DFT results

According to vdW-DF2, GaAl2Sb3 (P-3m1, #164) has a volume of 31.3 Å³/atom.